crystal & symmetry & theory & d$_{NN}$(Hf–Zn) [Å] & d$_{NN}$(Zr–Zn) [Å] \\
\hline
HfZrZn & I4mm, no. 107 & r²SCAN & 2.88 & 2.93 \\